First-principles data

Within transition-state theory on rev-vdW-DF2//r2SCAN+rVV10, dichlorobis(cyclopentadienyl)hafnium adsorbed on H/Si(100)-(2×1) at one H per dimer atom (1.18 nm² slab cell, gas phase at 10 Pa) (remark: not checked against measurements) is found to have a log10 θ$_{eq}$ of the intact molecule at 250 °C, neglecting reactions of -9.3.
the reaction GeF$_3$(OH)(g) + e⁻ → GeF$_2$(OH)⁺(g) + F(g) + 2e⁻ was studied in CCSD(T)//ωB97X-D3(BJ) (remark: not checked against measurements), where its thermochemical reaction threshold ΔE(0 K) equals 14.63 eV.
Within r2SCAN-D4//ωB97X-D3(BJ), dissociative electron attachment to gas-phase TeH(SiH$_3$) forming SiH$_3$⁻ and TeH (remark: not checked against measurements) is found to have a thermochemical reaction threshold ΔE(0 K) of 1.25 eV.
the gas-phase dissociative electron attachment e⁻ + InMe(Me-amd) → InMe + Me-amd⁻ (Me-amd: N,N'-dimethylacetamidinato) was studied in r2SCAN-D4//ωB97X-D3(BJ) (remark: not checked against measurements), where its thermochemical reaction threshold ΔE(0 K) equals 0.40 eV.
the reaction SiH$_2$CH$_2$CHCH$_2$* → CH$_2$CHCH$_2$* + SiH$_2$* on Si-terminated PtSi(011) (axes b < a < c) was studied in rev-vdW-DF2, where its length of the breaking C-Si bond in the transition state equals 2.32 angstrom, its ν$_{imag}$ of the transition state (magnitude, slab frozen) equals 104 cm^-1, its net atomic Bader charges summed over the adsorbate in the transition state equals 0.08 e and its zero-point vibrational energy correction to the forward reaction barrier equals -0.03 eV.
Within a collision-limit estimate on r2SCAN-D4//PBE0-D3(BJ), the gas-phase reaction Al(NH2)(NMe2)2 → Al(NMe2)2 + NH2 (remark: not checked against measurements) is found to have a log10 of an upper bound on the high-pressure rate constant in s⁻¹ at 200 °C of -27.9, a log10 of an upper bound on the high-pressure rate constant in s⁻¹ at 300 °C of -19.9 and a log10 of an upper bound on the high-pressure rate constant in s⁻¹ at 400 °C of -14.2.
Within RPBE on rescaled rev-vdW-DF2 geometries, a single tungsten atom substituted into the iridium lattice 4.4 Å beneath the (111) face (remark: the same calculation in rev-vdW-DF2 missed its lab check on pure metals) is found to have a substitution energy E$_{sub}$ (W on the Ir site, elemental solid reference states) of -1.25 eV.
A gallium dopant on a silicon site in beta-trisilicon tetranitride (P6$_3$/m) (spin-polarized, total moment 1 μB at charge state 0 and 0 μB at charge state -1) was studied in HISS, where its mass-weighted atomic displacement between the relaxed 0 and -1 charge states equals 1.34 amu^½ Å and its maximum atomic displacement between charge states 0 and -1 equals 0.10 angstrom.
the gas-phase dissociation CoCp(OH2)⁺ → Co(OH2) + Cp⁺ was studied in ωB97M-V//ωB97X-D3(BJ) (remark: not checked against measurements), where its E$_{diss}$ at 0 K equals 5.70 eV.
A complex of the oxygen self-interstitial and an interstitial hydrogen atom in indium gallium zinc oxide (InGaZnO$_4$) (P2/m) (cation-ordered cell, minimum-energy defect configuration for every charge state) was studied in HSE06 (remark: it may have changed its form; not checked against measurements), where its ΔE$_{form}$ (-2% biaxial strain, (001) plane, q = -1, E$_F$ at VBM) equals 440 meV.
Within r²SCAN, a complex of a fluorine dopant on an oxygen site and a carbon dopant on an oxygen site in beta-gallia (charge state +1, at the O site coordinated by 3 Ga at 1.84–1.94 Å) (remark: such values missed their lab check, which had only other elements) is found to have an initial-state Ga 2p core-level binding energy shift relative to the pristine crystal for an atom 1.4 Å from the defect center of 0.51 eV, an initial-state Ga 2p core-level binding energy shift relative to the pristine crystal for an atom 2.2 Å from the defect center of 0.07 eV, an initial-state Ga 2p core-level binding energy shift relative to the pristine crystal for an atom 2.6 Å from the defect center of 0.57 eV, an initial-state Ga 2p core-level binding energy shift relative to the pristine crystal for an atom 2.8 Å from the defect center of 0.91 eV, an initial-state Ga 2p core-level binding energy shift relative to the pristine crystal for an atom 3.1 Å from the defect center of 0.00 eV and an initial-state Ga 2p core-level binding energy shift relative to the pristine crystal for an atom 3.3 Å from the defect center of 0.77 eV.
Within PBEsol, perovskite-phase SrZrO$_3$ ((001) film, biaxial ε$_∥$ = +1%, SG Pnma, pc axes a ≤ b, monodomain, 0 K, const. strain) (remark: not checked against measurements) is found to have an out-of-plane ε$_r$ between E = −1 and +1 MV/cm of 36.9, an induced out-of-plane polarisation at a field of 1 MV/cm of 3.17 μC/cm2 and a dielectric energy storage density under a field of 1 MV/cm perpendicular to the film of 1.58 J/cm³.
Within HSE06, interstitial Fe in monoclinic HfO2 (P21/c) (charge 0, spin 1, about C1 symmetry, nucleus: Hf with 7 O at 2.09 to 2.25 Å and 1 Fe at 2.62 Å, 2.62 Å from the atom with the most spin) (remark: hardly checked against measurements for such a metal; the orbital term is left out, and may be large; the isotropic part lacks core polarization) is found to have an isotropic hyperfine coupling constant of ¹⁷⁷Hf of -10.9 MHz and a dipolar ¹⁷⁷Hf hyperfine coupling constant T (A∥ = a$_{iso}$ + 2T) of -1.20 MHz.
An O atom (bonded to 1 In and 3 Zn; 2.88 Å from the defect) at interstitial H (charge -1; as H on metal; nearest metals Zn at 1.6 Å, Zn at 1.7 Å, Zn at 2.6 Å, Zn at 2.6 Å and Zn at 2.8 Å) in amorphous In-Zn-O with In:Zn = 1:3 was studied in HSE06 on r2SCAN geometries (remark: such values missed their lab check; a learned potential made the glass; usually not the lowest form at this charge; includes a lasting rearrangement of the glass), where its ¹⁷O NMR quadrupolar coupling parameter C_Q equals 1.40 MHz.
the gas-phase dissociation InMe(OSiH3)⁺ → InMe⁺ + SiH3O was studied in ωB97M-V//ωB97X-D3(BJ) (remark: not checked against measurements), where its E$_{diss}$ at 0 K equals 3.40 eV.
Within PBEsol on r2SCAN+rVV10 geometries, RP-phase Ba$_2$TiO$_4$ (I4/mmm phase under -2% (001) epitaxial strain, Ruddlesden-Popper aristotype axes chosen so that a ≤ b) (remark: this method missed its lab check) is found to have an electronic dielectric constant along a of 5.42, an ε$_∞$ (E ∥ b) of 5.42 and an ε^∞_cc of 4.98.